{"compound": "Ca2IrGaC6", "space_group": "P-6m2, no. 187", "method": "r²SCAN", "mean surface energy of the equilibrium morphology [J/m2]": 0.87, "area fraction of the dominant facet family in the Wulff shape [%]": 62, "Wulff shape flatness": 5.18, "crystal elongation from the Wulff construction": 1, "formation energy of a 5 nm nanoparticle [eV atom⁻¹]": -0.155}